Simulation summary

At the LDA level, a (110) slab of tetragonal TiNiAg in I4mm, No. 107 (8.9 Å film) (remark: doubtful: it includes the strain energy of another functional's geometry) shows a surface energy of 2.07 J/m2.

At the LDA level, $\mathrm{v_{C}}$[0] (next to 3 Mo and 3 W) in hexagonal ordered W$_{0.75}$Mo$_{0.25}$C in P-6m2, No. 187 (32-atom cell) shows a density of states within about 0.4 eV of the Fermi level of 0.263 states/eV per atom.